RbGeBr2I (P4/mmm), 2 GPa
functional: DFT (PBE)
cell volume per atom: 34.0 Å^3/atom